ZrMg₂Ca₂N₄ (space group R-3m, #166) was studied in GGA-PBEsol, where its density equals 3.94 g/cm³.

Within r²SCAN+rVV10, MgCaGe (space group P4/nmm, #129) is found to have a density of 3.24 g/cm³, an energy above competing phases of 26 meV/atom and a cohesive energy of 3.34 eV/atom.

AgSn2SbTe4 (space group Cmmm) was studied in r²SCAN+rVV10, where its density equals 6.84 g/cm³, its energy above competing phases equals 23 meV/atom, its cohesive energy equals 3.04 eV/atom and its states at Fermi level equals 0.07 per eV per atom.

Within r²SCAN, Mg₃La (space group Fm-3m, #225) is found to have a density of 3.33 g/cm³, an energy above competing phases of -24 meV/atom, a cohesive energy of 2.42 eV/atom and a states at Fermi level of 0.47 per eV per atom.

Within r²SCAN, caesium triborate (CsB₃O₅) (space group P2₁2₁2₁, #19) is found to have a density of 3.31 g/cm³, an energy above competing phases of -22 meV/atom and a cohesive energy of 6.31 eV/atom. In the lab, it shows a density of 3.357 g/cm³ (single crystal, calculated from X-ray cell).

Within r²SCAN, SnAgNd₃S₇ (space group P6₃, #173) (spin-unpolarized) is found to have a density of 5.30 g/cm³.

Cu2MgThSe4 (space group Pm) was studied in r²SCAN, where its density equals 6.26 g/cm³ and its cohesive energy equals 4.32 eV/atom.

kyawthuite (BiSbO4) (space group C2/c) was studied in r²SCAN+D4, where its density equals 8.43 g/cm³ and its energy above competing phases equals -78 meV/atom.

bcc columbium was studied in r²SCAN, where its density equals 8.56 g/cm³, its cohesive energy equals 6.41 eV/atom and its states at Fermi level equals 1.447 per eV per atom. As measured, it has a density of 8.58 g/cm³ (298 K, from structural data) and a cohesive energy of 721.3 kJ/mol, or 7.476 eV per atom (bcc, heat of sublimation).

Within r²SCAN+rVV10, PtBr₂F (space group Immm, #71) is found to have a density of 7.02 g/cm³, an energy above competing phases of 70 meV/atom, a cohesive energy of 3.13 eV/atom and a states at Fermi level of 0.32 per eV per atom.

HgSCN (space group C2/m) was studied in r²SCAN+D4, where its density equals 5.04 g/cm³ and its energy above competing phases equals 370 meV/atom. When HgSCN (phase not stated) is measured, the density is 5.318 g/cm³.

CdNaSb₃ (space group Cmc2₁, #36) was studied in r²SCAN+rVV10, where its density equals 5.40 g/cm³, its cohesive energy equals 2.32 eV/atom and its states at Fermi level equals 0.033 per eV per atom.

Within r²SCAN+rVV10, Rb₃GeOS₂ (space group C2/m, #12) is found to have a density of 3.52 g/cm³, an energy above competing phases of 68 meV/atom and a cohesive energy of 3.57 eV/atom.

Within r²SCAN+D4, titanium azide trichloride (Ti(N₃)Cl₃) (space group P-1, #2) is found to have a density of 2.28 g/cm³ and an energy above competing phases of 274 meV/atom.

Within r²SCAN, AlK₂HF₄ (space group P4/mmm, #123) is found to have a density of 2.42 g/cm³, an energy above competing phases of 18 meV/atom and a cohesive energy of 4.27 eV/atom.

Within r²SCAN, CaNaBO₃ (space group P2₁3, #198) is found to have a density of 2.33 g/cm³, an energy above competing phases of 66 meV/atom and a cohesive energy of 5.69 eV/atom.

Within GGA-PBEsol, InRh₃N (space group Pm-3m, #221) is found to have a density of 10.83 g/cm³ and a states at Fermi level of 1.10 per eV per atom.

Ga₂RuPa (space group Cmcm, #63) was studied in r²SCAN, where its density equals 10.77 g/cm³, its energy above competing phases equals 4 meV/atom, its cohesive energy equals 5.16 eV/atom and its states at Fermi level equals 0.69 per eV per atom.

OsRu₂NbLu₂ (space group P4/mmm, #123) was studied in r²SCAN, where its density equals 13.25 g/cm³, its cohesive energy equals 6.40 eV/atom and its states at Fermi level equals 0.318 per eV per atom.

Within r²SCAN, Mo₂InKO₈ (space group P-3m1, #164) (spin-unpolarized) is found to have a density of 3.70 g/cm³ and a cohesive energy of 5.24 eV/atom.

Ni₂Ta₂H₃ (space group P-4m2, #115) was studied in r²SCAN, where its density equals 12.48 g/cm³, its energy above competing phases equals 95 meV/atom, its cohesive energy equals 4.73 eV/atom and its states at Fermi level equals 0.51 per eV per atom.

Au₄Ta (space group I4/mmm, #139) was studied in r²SCAN, where its density equals 18.44 g/cm³, its energy above competing phases equals -2 meV/atom, its cohesive energy equals 4.35 eV/atom and its states at Fermi level equals 0.41 per eV per atom.

Within r²SCAN+rVV10, caesium germanium chloride (CsGeCl₃) (space group Cmc2₁, #36) is found to have a density of 3.37 g/cm³, an energy above competing phases of -16 meV/atom and a cohesive energy of 3.35 eV/atom. In the lab, CsGeCl3 (hexagonal) shows a density of 3.15 g/cm³ (298 K).

Within r²SCAN+rVV10, TlOH (space group P213) is found to have a density of 7.75 g/cm³ and a cohesive energy of 3.39 eV/atom. In the lab, TlOH (phase not stated) shows a density of 7.44 g/cm³ (298 K).